Relaxed structures from a DFT study of S on O's site near the interface of amorphous HfO2 on monolayer MoS2

They can include metastable forms and reference structures, such as a clean host or a free molecule. Learned potentials proposed many of the starting structures, and made any amorphous part.

A periodic cell (H8Hf46Mo16O95S33, charge +2), relaxed in r2SCAN+rVV10:
198
Lattice="12.6898 0 0 0 10.9897 0 0 0 19.6023" pbc="T T T"
S 7.603 1.203 1.544
S 6.01 3.957 1.543
S 9.215 3.955 1.55
S 10.792 6.705 1.55
S 1.268 1.203 1.58
S 4.423 1.202 1.574
S 10.797 1.21 1.585
S 2.846 3.944 1.583
S 12.392 3.954 1.555
S 1.281 6.704 1.559
S 4.415 6.718 1.588
S 7.603 6.721 1.555
S 6.017 9.449 1.592
S 12.389 9.428 1.601
S 2.862 9.457 1.578
S 9.191 9.463 1.62
Mo 2.847 0.291 3.146
Mo 6.02 0.295 3.128
Mo 9.186 0.311 3.13
Mo 12.377 0.285 3.136
Mo 1.269 3.034 3.143
Mo 4.442 3.038 3.126
Mo 7.608 3.045 3.088
Mo 10.798 3.057 3.118
Mo 2.852 5.781 3.131
Mo 6.027 5.787 3.107
Mo 9.195 5.794 3.097
Mo 12.38 5.791 3.108
Mo 1.289 8.52 3.134
Mo 4.439 8.54 3.147
Mo 7.595 8.529 3.138
Mo 10.795 8.519 3.127
S 1.251 1.197 4.696
S 4.439 1.212 4.693
S 7.596 1.235 4.674
S 10.769 1.228 4.674
S 2.87 3.957 4.695
S 6.041 3.958 4.658
S 9.19 3.968 4.654
S 12.375 3.981 4.672
S 1.274 6.691 4.689
S 4.453 6.69 4.679
S 7.614 6.692 4.666
S 10.775 6.684 4.662
S 2.855 9.443 4.705
S 9.197 9.436 4.659
S 12.388 9.431 4.67
S 6.025 9.457 4.708
H 8.991 10.155 6.69
H 11.265 7.53 6.948
H 8.966 3.464 7.099
O 2.463 2.134 7.184
O 12.021 2.661 7.32
O 12.139 7.62 7.349
O 11.897 10.764 7.251
H 6.269 5.521 7.383
O 9.137 10.836 7.359
Hf 10.693 1.268 7.504
O 6.663 6.4 7.526
O 1.577 4.857 7.562
O 3.61 6.729 7.6
O 5.32 3.979 7.757
O 4.306 9.901 7.794
O 8.904 2.913 7.901
O 1.9 9.888 7.947
O 5.177 1.191 8.227
Hf 3.582 4.828 8.215
Hf 3.099 0.627 8.278
Hf 1.011 2.951 8.284
O 11.042 5.1 8.309
Hf 12.654 9.393 8.379
Hf 0.119 5.941 8.52
O 7.566 9.046 8.5
Hf 6.583 2.69 8.609
Hf 3.245 8.332 8.601
Hf 5.984 10.301 8.812
O 1.294 7.622 9.057
O 7.499 0.759 9.243
Hf 7.202 7.101 9.229
O 1.018 1.221 9.262
O 10.447 0.802 9.417
O 9.13 6.548 9.387
O 10.714 8.932 9.412
Hf 9.106 10.131 9.404
O 2.987 3.292 9.531
O 7.463 4.544 9.522
Hf 9.605 4.514 9.537
O 5.286 8.176 9.547
O 0.633 4.373 9.877
O 3.686 5.658 10.113
O 3.143 0.285 10.286
O 0.436 9.806 10.338
O 12.197 6.653 10.428
O 5.96 2.643 10.485
O 11.125 3.302 10.495
O 5.769 10.669 10.749
O 3.048 8.406 10.753
Hf 10.226 7.445 10.935
O 8.466 8.612 10.891
O 8.544 2.772 10.974
Hf 1.14 0.622 11.137
O 6.499 6.32 11.085
Hf 4.624 7.07 11.238
Hf 0.885 8.048 11.161
O 8.887 0.029 11.32
Hf 10.296 1.695 11.252
O 10.241 5.427 11.34
Hf 7.106 1.147 11.372
Hf 2.928 4.108 11.367
Hf 6.857 4.263 11.505
Hf 12.198 4.786 11.546
Hf 4.013 10.272 11.796
O 1.799 2.403 12.041
O 1.504 5.554 11.958
O 11.656 8.395 12.117
O 12.02 0.896 12.159
O 4.881 4.332 12.237
O 5.213 8.689 12.476
O 2.049 10.347 12.458
Hf 8.269 9.397 12.772
O 4.475 0.698 13.038
O 6.838 2.523 13.012
O 8.206 4.786 13.04
O 3.775 6.596 13.083
O 9.346 7.483 13.073
O 1.518 7.993 13.06
O 7.108 10.97 13.15
O 9.756 1.821 13.242
O 12.299 3.628 13.276
O 12.165 6.209 13.543
O 2.762 4.151 13.646
O 9.923 9.919 13.635
Hf 1.356 2.695 14.048
Hf 1.767 6.194 13.954
Hf 11.143 0.515 14.078
Hf 11.17 8.104 14.066
Hf 8.479 3.102 14.236
O 6.086 6.053 14.176
Hf 4.63 4.604 14.349
Hf 4.996 7.804 14.282
Hf 1.598 9.608 14.339
Hf 5.857 1.007 14.377
Hf 8.112 6.392 14.407
O 7.198 8.42 14.396
O 12.298 9.836 14.404
O 1.794 0.705 14.618
O 3.503 9.078 14.832
Hf 11.578 4.758 14.932
O 4.781 2.652 15.067
O 12.456 1.876 15.293
O 0.91 4.708 15.26
O 10.244 6.328 15.273
O 10.184 3.349 15.362
O 3.441 6.033 15.405
O 0.876 7.618 15.41
O 7.485 1.897 15.541
O 7.935 4.673 15.538
O 5.651 10.396 15.6
O 10.171 0.718 15.781
O 2.264 2.766 16.067
O 10.36 8.803 16.054
O 5.238 7.877 16.342
O 5.296 4.646 16.534
O 7.908 7.099 16.494
Hf 6.97 8.989 16.511
O 1.726 9.841 16.531
Hf 1.374 0.906 16.629
Hf 3.908 9.674 16.791
Hf 11.187 2.307 16.927
Hf 4.262 2.633 17.044
O 11.802 4.341 16.991
O 12.131 0.095 17.184
O 3.368 0.699 17.226
Hf 1.215 4.146 17.229
Hf 10.146 7.082 17.229
O 8.05 10.566 17.181
Hf 7.197 5.179 17.326
Hf 10.113 10.383 17.338
Hf 3.857 6.119 17.395
Hf 1.021 7.942 17.35
Hf 7.703 1.665 17.5
O 1.743 6.059 17.695
O 3.117 8.079 17.797
O 5.775 1.677 17.889
O 0.435 2.35 17.878
O 11.951 7.16 17.852
O 3.255 4.131 17.997
O 9.772 1.434 18.123
O 7.774 3.524 18.12
O 5.622 9.573 18.099
O 9.041 5.748 18.352
O 9.347 8.629 18.363
O 5.696 6.187 18.494
H 5.819 10.42 18.525
S 12.375 10.211 18.71
H 9.351 5.029 18.919
H 5.855 6.853 19.173
H 9.198 8.601 19.32

A periodic cell (H8Hf46Mo16O95S33, charge +2), relaxed in r2SCAN+rVV10:
198
Lattice="12.6898 0 0 0 10.9897 0 0 0 19.6023" pbc="T T T"
S 7.822 1.346 1.534
S 11.042 1.351 1.528
S 9.451 4.078 1.526
S 12.654 4.087 1.532
S 1.547 6.837 1.55
S 7.831 6.848 1.534
S 11.044 6.823 1.492
S 9.445 9.607 1.524
S 12.658 9.587 1.5
S 1.547 1.348 1.566
S 4.694 1.354 1.613
S 3.12 4.092 1.601
S 6.25 4.096 1.566
S 4.668 6.867 1.615
S 3.134 9.594 1.585
S 6.256 9.608 1.599
Mo 11.056 8.665 3.038
Mo 3.107 0.428 3.149
Mo 9.438 0.442 3.071
Mo 12.62 0.415 3.08
Mo 1.522 3.178 3.132
Mo 7.861 3.182 3.087
Mo 11.047 3.186 3.083
Mo 3.104 5.926 3.149
Mo 6.277 5.931 3.124
Mo 9.443 5.928 3.058
Mo 12.629 5.924 3.078
Mo 1.528 8.669 3.1
Mo 7.862 8.671 3.096
Mo 6.275 0.439 3.152
Mo 4.695 3.18 3.162
Mo 4.692 8.681 3.166
S 11.011 1.346 4.627
S 9.456 4.109 4.631
S 7.887 6.844 4.65
S 11.021 6.841 4.594
S 9.479 9.572 4.591
S 12.619 9.569 4.617
S 1.476 1.325 4.66
S 4.688 1.346 4.723
S 7.88 1.367 4.662
S 3.102 4.096 4.717
S 6.309 4.101 4.681
S 12.611 4.112 4.652
S 1.498 6.844 4.673
S 4.703 6.835 4.706
S 3.084 9.579 4.703
S 6.305 9.586 4.707
H 8.966 10.13 6.681
H 11.252 7.488 6.934
H 8.929 3.428 7.11
O 2.427 2.09 7.216
O 11.982 2.625 7.334
O 11.835 10.71 7.258
O 9.076 10.819 7.347
H 6.23 5.471 7.381
O 12.113 7.571 7.364
Hf 10.652 1.233 7.515
O 6.634 6.346 7.522
O 1.525 4.804 7.587
O 3.57 6.669 7.599
O 5.269 3.92 7.762
O 4.246 9.841 7.818
O 8.87 2.866 7.904
O 1.847 9.825 7.958
Hf 3.53 4.769 8.219
Hf 3.037 0.567 8.305
O 5.106 1.136 8.255
Hf 0.966 2.898 8.312
O 10.989 5.052 8.324
Hf 12.602 9.347 8.395
Hf 0.067 5.886 8.541
O 7.496 9.013 8.475
Hf 6.522 2.636 8.634
Hf 3.195 8.261 8.62
Hf 5.918 10.257 8.83
O 1.249 7.56 9.08
Hf 7.135 7.078 9.226
O 7.433 0.715 9.254
O 0.963 1.159 9.28
O 10.384 0.77 9.425
O 9.054 6.488 9.377
O 10.643 8.895 9.398
Hf 9.034 10.103 9.395
O 7.41 4.453 9.541
Hf 9.548 4.462 9.543
O 2.933 3.232 9.55
O 5.222 8.11 9.567
O 0.582 4.308 9.912
O 3.605 5.608 10.117
O 3.083 0.224 10.313
O 12.133 6.594 10.432
O 0.389 9.744 10.354
O 5.888 2.585 10.512
O 11.053 3.243 10.515
O 2.997 8.342 10.784
O 8.378 8.579 10.844
O 5.709 10.611 10.772
Hf 10.149 7.4 10.903
O 8.468 2.698 11.025
O 6.443 6.256 11.082
Hf 1.086 0.564 11.164
Hf 0.823 7.979 11.18
Hf 10.223 1.64 11.28
O 10.178 5.38 11.335
Hf 4.558 6.983 11.265
O 8.808 10.976 11.324
Hf 7.027 1.097 11.41
Hf 2.829 4.046 11.379
Hf 6.789 4.204 11.524
Hf 12.125 4.726 11.572
Hf 3.951 10.191 11.811
O 1.431 5.515 11.974
O 1.716 2.343 12.083
O 11.582 8.34 12.089
O 11.949 0.808 12.166
O 4.79 4.294 12.237
O 5.184 8.62 12.48
O 1.988 10.294 12.496
Hf 8.169 9.334 12.746
O 8.16 4.691 13.034
O 9.228 7.43 12.982
O 4.412 0.586 13.086
O 6.755 2.47 13.066
O 3.697 6.56 13.122
O 1.44 7.941 13.085
O 7.043 10.921 13.182
O 9.737 1.79 13.302
O 12.224 3.577 13.3
O 9.856 9.861 13.548
O 12.091 6.167 13.557
O 2.674 4.088 13.672
Hf 1.704 6.14 13.973
Hf 11.014 8.047 14.008
Hf 11.096 0.42 14.072
Hf 1.254 2.636 14.114
O 5.994 5.973 14.166
Hf 8.403 3.013 14.274
Hf 4.969 7.751 14.293
Hf 5.775 0.915 14.442
Hf 4.548 4.519 14.358
Hf 8.032 6.307 14.375
O 7.153 8.325 14.407
Hf 1.531 9.561 14.376
O 12.21 9.721 14.466
O 1.671 0.637 14.679
O 3.428 8.979 14.872
Hf 11.472 4.778 14.96
O 4.658 2.574 15.085
O 10.066 6.27 15.126
O 12.313 1.765 15.309
O 0.803 4.585 15.273
O 0.869 7.53 15.436
O 10.134 3.327 15.546
O 7.81 4.558 15.498
O 3.339 5.917 15.453
O 7.423 1.78 15.567
O 5.635 10.273 15.641
O 10.082 0.487 15.788
O 10.077 8.64 15.908
O 2.087 2.688 16.209
O 5.198 7.764 16.345
O 7.863 6.901 16.465
O 5.228 4.545 16.572
Hf 7.043 8.823 16.561
O 1.639 9.808 16.602
Hf 1.077 0.849 16.693
Hf 3.935 9.529 16.799
O 11.716 5.393 16.933
O 3.451 0.598 16.998
Hf 10.903 2.026 16.973
Hf 4.152 2.695 17.09
Hf 10.236 6.911 17.144
O 8.033 10.447 17.12
Hf 1.093 4.25 17.261
Hf 7.191 5.042 17.327
Hf 0.955 7.951 17.325
Hf 10.164 10.118 17.327
O 11.972 0.154 17.436
Hf 3.809 6.109 17.417
Hf 7.574 1.482 17.535
O 12.613 2.731 17.803
O 1.613 6.124 17.811
O 3.082 8.037 17.84
O 11.724 8.168 17.847
O 5.663 1.74 17.938
O 7.905 3.37 18.009
O 3.103 4.22 17.989
O 5.651 9.346 18.128
O 9.594 1.153 18.202
O 9.069 8.425 18.238
O 9.052 5.668 18.324
O 5.674 6.064 18.493
S 2.76 0.88 18.619
H 9.397 4.924 18.836
H 5.864 10.034 18.771
H 5.847 6.739 19.163
H 8.903 8.282 19.177

A periodic cell (H8Hf46Mo16O95S33, charge +6), relaxed in r2SCAN+rVV10:
198
Lattice="12.6898 0 0 0 10.9897 0 0 0 19.6023" pbc="T T T"
S 7.721 1.211 1.526
S 6.144 3.956 1.511
S 9.35 3.958 1.546
S 1.395 6.729 1.546
S 4.541 6.718 1.504
S 7.745 6.718 1.493
S 10.932 6.718 1.521
S 6.14 9.468 1.548
S 9.328 9.478 1.549
S 12.515 9.477 1.535
S 1.43 1.191 1.623
S 4.547 1.213 1.554
S 10.881 1.209 1.618
S 2.969 3.952 1.563
S 12.537 3.995 1.623
S 2.98 9.484 1.553
Mo 6.159 5.804 3.046
Mo 6.143 0.311 3.101
Mo 9.285 0.304 3.12
Mo 12.496 0.291 3.13
Mo 4.571 3.051 3.101
Mo 7.738 3.052 3.071
Mo 10.92 3.07 3.131
Mo 2.986 5.801 3.094
Mo 9.321 5.81 3.068
Mo 12.51 5.826 3.122
Mo 4.561 8.541 3.088
Mo 7.732 8.533 3.074
Mo 10.924 8.547 3.079
Mo 1.405 8.551 3.103
Mo 2.994 0.291 3.152
Mo 1.411 3.046 3.156
S 6.17 3.987 4.621
S 9.306 3.993 4.641
S 4.595 6.705 4.62
S 7.73 6.711 4.618
S 10.888 6.724 4.637
S 9.313 9.428 4.627
S 6.153 9.45 4.648
S 1.376 1.191 4.691
S 4.582 1.23 4.682
S 7.707 1.243 4.661
S 10.873 1.225 4.68
S 3.018 3.987 4.683
S 12.506 4.001 4.687
S 1.418 6.726 4.669
S 2.993 9.432 4.681
S 12.504 9.443 4.65
H 8.967 10.215 6.704
H 11.418 7.584 6.836
H 9.041 3.407 6.955
O 2.47 2.026 7.133
O 12.059 2.654 7.348
O 11.914 10.775 7.345
H 6.345 5.421 7.376
O 3.628 6.778 7.441
O 12.233 7.665 7.354
O 9.128 10.89 7.378
Hf 10.703 1.292 7.524
O 1.625 4.836 7.552
O 6.754 6.285 7.569
O 9.016 2.93 7.807
O 5.396 3.998 7.774
O 4.31 9.853 7.783
O 1.925 9.843 7.995
Hf 3.644 4.909 8.089
O 11.171 5.11 8.142
Hf 1.087 2.918 8.21
Hf 3.096 0.562 8.275
O 5.168 1.168 8.255
Hf 0.196 5.979 8.435
O 7.581 9.117 8.42
Hf 12.688 9.413 8.442
Hf 6.583 2.658 8.613
Hf 3.294 8.264 8.623
Hf 5.974 10.294 8.75
Hf 7.223 7.226 9.15
O 1.353 7.595 9.094
O 7.471 0.796 9.34
O 1.105 1.228 9.29
Hf 9.725 4.583 9.342
O 9.141 6.548 9.267
O 3.061 3.327 9.405
O 10.714 8.984 9.436
Hf 9.093 10.186 9.414
O 10.363 0.872 9.467
O 5.289 8.091 9.516
O 7.721 4.187 9.635
O 3.522 5.825 9.947
O 0.72 4.285 9.97
O 3.169 0.182 10.313
O 12.173 6.591 10.312
O 0.529 9.753 10.445
O 5.956 2.655 10.53
O 10.961 3.287 10.543
O 5.78 10.451 10.711
Hf 10.178 7.476 10.833
O 3.111 8.388 10.85
O 6.606 6.291 10.92
O 8.431 8.638 10.861
Hf 1.224 0.593 11.142
Hf 2.699 4.193 11.118
Hf 0.915 7.91 11.153
O 10.235 5.461 11.259
Hf 4.683 6.943 11.253
O 8.796 0.016 11.37
Hf 6.86 1.052 11.391
Hf 10.214 1.631 11.365
Hf 6.909 4.298 11.486
Hf 12.128 4.786 11.499
O 8.354 2.571 11.777
Hf 4.035 10.177 11.819
O 4.796 4.682 11.863
O 1.404 5.752 11.907
O 12.014 0.776 12.049
O 1.763 2.446 12.029
O 11.641 8.22 12.077
O 5.26 8.621 12.565
O 4.777 0.843 12.729
O 2.218 10.594 12.724
Hf 8.225 9.444 12.794
O 8.324 4.828 13.006
O 9.193 7.486 13.022
O 3.753 6.659 13.15
O 1.557 8.13 13.069
O 7.131 0.106 13.28
O 6.374 3.076 13.285
O 12.324 3.648 13.312
O 10.03 1.684 13.462
O 2.804 4.227 13.465
O 9.97 9.893 13.559
O 12.257 6.244 13.747
Hf 11.401 0.268 13.94
Hf 4.751 4.596 13.921
O 6.119 6.108 13.941
Hf 1.827 6.273 13.889
Hf 1.36 2.861 14.008
Hf 8.511 3.016 13.977
Hf 11.005 7.924 13.963
Hf 5.799 1.338 14.34
Hf 8.104 6.286 14.405
Hf 5.024 7.8 14.409
Hf 1.617 9.621 14.421
O 12.286 9.456 14.487
O 0.824 0.856 14.644
O 7.166 8.367 14.575
O 3.697 9.447 15.006
Hf 11.654 4.709 15.056
O 10.143 6.118 15.148
O 4.705 2.978 15.168
O 1.128 4.781 15.188
O 7.63 1.734 15.338
O 10.063 3.43 15.345
O 7.587 4.427 15.411
O 3.92 6.071 15.479
O 1.435 7.658 15.478
O 9.872 8.437 15.807
O 11.035 0.501 15.959
O 2.249 2.627 15.99
O 5.344 0.579 16.17
O 12.441 2.922 16.214
O 8.21 10.322 16.374
O 5.354 8.076 16.523
O 7.973 6.632 16.55
O 1.462 10.046 16.57
Hf 1.142 1.085 16.725
Hf 7.343 8.566 16.659
O 11.966 5.577 16.947
Hf 4.09 9.978 16.946
Hf 10.488 2.247 16.965
Hf 4.194 2.504 17.021
Hf 1.291 4.377 17.141
Hf 10.301 6.835 17.116
Hf 10.187 10.006 17.086
Hf 7.464 1.141 17.23
Hf 7.494 4.546 17.329
Hf 1.075 8.105 17.316
Hf 3.91 6.407 17.409
O 3.122 0.766 17.516
O 8.613 2.889 17.554
O 3.381 4.308 17.577
O 11.722 8.409 17.586
O 6.105 2.805 17.651
O 1.831 6.242 17.772
O 3.144 8.374 17.825
O 9.432 0.671 17.984
O 6.114 10.091 18.024
O 5.759 5.631 18.139
O 12.308 0.937 18.215
O 9.273 5.372 18.235
O 9.011 8.442 18.179
O 1.099 2.76 18.492
O 11.335 3.095 18.667
H 9.733 4.803 18.876
H 5.57 5.168 18.979
H 6.109 9.857 18.977
H 8.924 8.506 19.148
S 12.472 2.201 19.173

A periodic cell (H8Hf46Mo16O95S33, charge +6), relaxed in r2SCAN+rVV10:
198
Lattice="12.6898 0 0 0 10.9897 0 0 0 19.6023" pbc="T T T"
S 7.68 1.195 1.534
S 6.107 3.933 1.516
S 9.308 3.942 1.532
S 4.504 6.711 1.525
S 7.7 6.708 1.494
S 10.896 6.706 1.512
S 9.286 9.463 1.544
S 12.482 9.461 1.537
S 1.399 1.176 1.636
S 4.508 1.195 1.57
S 10.842 1.196 1.606
S 2.939 3.941 1.567
S 12.499 3.984 1.597
S 1.363 6.716 1.554
S 2.946 9.47 1.565
S 6.099 9.457 1.557
Mo 6.107 0.298 3.113
Mo 9.249 0.291 3.118
Mo 12.456 0.278 3.129
Mo 4.536 3.035 3.11
Mo 7.7 3.037 3.073
Mo 10.884 3.058 3.115
Mo 2.949 5.786 3.103
Mo 6.123 5.783 3.054
Mo 9.285 5.796 3.058
Mo 12.471 5.81 3.113
Mo 1.367 8.536 3.111
Mo 4.526 8.529 3.104
Mo 7.694 8.521 3.077
Mo 10.886 8.533 3.074
Mo 2.959 0.276 3.168
Mo 1.371 3.037 3.152
S 6.137 3.969 4.63
S 9.276 3.981 4.632
S 4.562 6.687 4.63
S 7.7 6.694 4.616
S 10.85 6.708 4.63
S 9.28 9.415 4.624
S 1.333 1.184 4.695
S 4.546 1.217 4.696
S 7.677 1.23 4.666
S 10.837 1.218 4.674
S 2.977 3.972 4.688
S 12.463 3.987 4.676
S 1.374 6.708 4.673
S 2.953 9.415 4.694
S 6.122 9.437 4.661
S 12.461 9.43 4.651
H 9.012 10.186 6.7
H 11.368 7.575 6.865
H 9.002 3.417 6.985
O 2.448 2.044 7.142
O 12.029 2.649 7.346
O 11.877 10.766 7.346
H 6.343 5.409 7.385
O 3.605 6.729 7.42
O 12.194 7.651 7.364
O 9.106 10.877 7.372
Hf 10.673 1.291 7.539
O 1.582 4.822 7.556
O 6.827 6.237 7.564
O 4.299 9.834 7.738
O 8.963 2.915 7.822
O 5.388 3.995 7.785
O 1.913 9.839 7.962
Hf 3.61 4.86 8.078
Hf 3.09 0.554 8.242
O 5.171 1.166 8.188
Hf 1.048 2.91 8.234
O 11.137 5.083 8.191
Hf 0.164 5.964 8.447
O 7.598 9.075 8.411
Hf 12.682 9.41 8.431
Hf 6.593 2.661 8.607
Hf 3.287 8.238 8.577
Hf 5.997 10.297 8.623
O 1.347 7.583 9.069
Hf 7.213 7.199 9.158
O 7.466 0.782 9.301
O 1.045 1.208 9.283
O 9.135 6.534 9.321
O 3.026 3.31 9.42
Hf 9.703 4.578 9.415
O 10.712 8.979 9.441
Hf 9.089 10.162 9.413
O 10.343 0.873 9.483
O 5.265 8.003 9.456
O 7.705 4.154 9.686
O 3.522 5.781 9.933
O 0.678 4.27 9.981
O 3.135 0.192 10.264
O 12.18 6.6 10.33
O 0.53 9.748 10.429
O 5.919 2.61 10.52
O 10.912 3.279 10.63
O 5.744 10.381 10.567
O 3.103 8.379 10.802
O 6.583 6.253 10.932
Hf 10.188 7.481 10.857
O 8.426 8.627 10.874
Hf 1.201 0.589 11.131
Hf 2.74 4.196 11.148
Hf 0.93 7.901 11.139
Hf 4.67 6.912 11.219
Hf 6.802 0.969 11.33
O 10.268 5.476 11.302
Hf 10.172 1.609 11.396
O 8.779 10.986 11.356
Hf 6.81 4.255 11.514
Hf 12.159 4.803 11.535
Hf 4.023 10.139 11.723
O 8.235 2.502 11.854
O 4.755 4.652 11.941
O 1.443 5.757 11.894
O 1.808 2.425 12.047
O 12 0.785 12.096
O 11.668 8.266 12.08
O 4.862 0.825 12.535
O 5.281 8.621 12.492
O 2.235 10.567 12.668
Hf 8.253 9.45 12.805
O 8.267 4.804 12.918
O 9.277 7.498 12.994
O 3.747 6.717 13.088
O 1.517 8.13 13.072
O 7.108 0.076 13.253
O 12.432 3.609 13.354
O 9.998 1.693 13.485
O 6.272 3.135 13.485
O 2.771 4.312 13.511
O 12.246 6.184 13.639
O 9.999 9.936 13.585
Hf 1.877 6.295 13.925
Hf 11.398 0.332 14.003
Hf 1.478 2.845 14.011
Hf 8.47 2.993 13.993
Hf 11.068 7.949 13.957
Hf 4.735 4.493 14.133
O 6.102 6.041 14.061
Hf 5.71 1.256 14.27
Hf 8.139 6.281 14.297
Hf 5.027 7.78 14.32
Hf 1.608 9.636 14.384
O 7.192 8.347 14.463
O 12.267 9.524 14.56
O 0.984 0.791 14.667
O 4.013 2.508 14.924
O 3.633 9.398 14.906
Hf 11.719 4.731 15.007
O 10.211 6.128 15.123
O 7.502 1.766 15.344
O 8.031 4.488 15.345
O 1.151 4.897 15.33
O 10.274 3.319 15.404
O 3.704 6.206 15.412
O 1.273 7.661 15.484
O 9.877 8.417 15.78
O 5.498 0.203 15.975
O 11.04 0.606 16.062
O 0.497 2.793 16.056
O 5.512 4.236 16.163
O 8.259 10.294 16.23
O 5.331 8.148 16.4
O 7.929 6.654 16.465
Hf 7.316 8.591 16.558
O 1.575 9.995 16.604
Hf 1.148 0.989 16.77
Hf 4.048 9.943 16.795
Hf 4.303 2.736 16.967
O 11.88 5.447 17.007
Hf 10.151 10.001 17.033
O 3.116 0.977 17.128
Hf 10.141 2.263 17.096
Hf 7.314 4.673 17.136
Hf 10.231 6.818 17.099
Hf 7.266 0.964 17.213
Hf 1.057 4.487 17.326
Hf 1.042 8.12 17.326
Hf 3.846 6.373 17.361
O 8.303 2.913 17.549
O 3.119 4.282 17.487
O 11.685 8.355 17.576
O 3.186 8.319 17.763
O 1.76 6.305 17.883
O 9.277 0.62 17.997
O 5.81 2.115 17.993
O 6.23 10.022 18.006
O 8.969 8.452 18.12
O 9.14 5.412 18.206
O 5.707 5.831 18.221
O 12.467 0.729 18.356
O 11.468 2.976 18.447
O 1.161 2.659 18.516
H 9.486 4.911 18.964
H 6.227 9.825 18.965
H 5.875 6.095 19.141
H 8.863 8.518 19.087
S 12.543 2.07 19.159
